DFT results

Formula  System  Functional  Remark  Result
Al2Te3 bilayer (α-In2Se3 type) with the upper layer fourfold side up on the lower layer fourfold side down, sliding from AbBcA BaCcB to AbBcA CbAaC  sites lettered from the bottom, anions in capitals  DFT (LDA)  not checked against measurements; a change to the β form may be easier than sliding  interlayer slip barrier 22.61 meV per unit cell; sliding energy barrier per unit area 1.603 meV Å⁻²
antiparallel bilayer of GaSe-type AlSe on SnS2 sliding from AbC AccA to AbC BaaB stacking  sites lettered from the bottom, anions in capitals, strained to a common lattice  r2SCAN+rVV10  not checked against measurements  E_barrier for interlayer sliding out of AbC AccA stacking 16.32 meV per unit cell; ΔE_slide/A out of AbC AccA stacking 1.378 meV Å⁻²; sliding energy barrier per cell from AbC BaaB stacking 11.37 meV per unit cell; theoretical interfacial shear strength for sliding out of AbC AccA stacking 303 MPa
parallel bilayer WS2 on the sliding pathway with initial state AbA BcB and final state AbA CaC  under a vertical pressure of 1 GPa, sites lettered from the bottom, anions in capitals  optB86b-vdW  not checked against measurements; this method probably binds layers somewhat too strongly  interlayer slip barrier 20.45 meV per unit cell; sliding energy barrier per unit area 2.352 meV Å⁻²